amorphous SiO₂ surface with a coverage of 4.1 OH/nm², etch step (*O)2SiF2 + CHF3(g) → (*O)SiF3 + *OCHF2 (CHF3 breaking the Si-O back bond; once the site has reacted with 1 HF), Si center, neighbors before reaction F (1.57 Å), F (1.58 Å), O (1.60 Å) and O (1.61 Å), scission of the 1.61 Å bond, 1.45 nm² cell by RPBE//r2SCAN+rVV10 (remark: not checked against measurements; one patch of a glass that a learned potential made; one site of one small amorphous model; the surface is metastable, as it has a lower form) → initial-state adsorption energy E_ad (negative for binding) 0.13 eV, ΔE_rxn from isolated reactants to product 0.10 eV, energy change on forming the product from the separated reactants at the most favourable site identified 0.07 eV
Si(100)-(2×1) surface with every surface dimer terminated by one Cl per atom, etch step (*Si)2(*SiCl)Si• + SF4(g) → (*Si)2(*SiCl)SiF + SF3(g) (the dangling bond taking F from SF4), 1.18 nm² slab cell by HSE06-D3(BJ)//r2SCAN+rVV10 with a ωB97M-V cluster correction (remark: not checked against measurements) → binding energy of the reactant on the surface before reaction (negative if bound) -0.07 eV, reaction energy from the separated reactants to the separated products -1.65 eV, energy of the adsorbed product state with respect to the separated reactants -1.86 eV, E_des of the gaseous product 0.22 eV